DFT results

Cs2RbAu3Bi2 [R-3m] / r2SCAN+rVV10 / electrons per atom (filled shells, Bi 6s) 1.8 / band centre from the valence band top (filled shells, Bi 6s) -10.38 eV / electrons per atom (filled shells, Bi 6p) 4.1 / band centre from the valence band top (filled shells, Bi 6p) -1.59 eV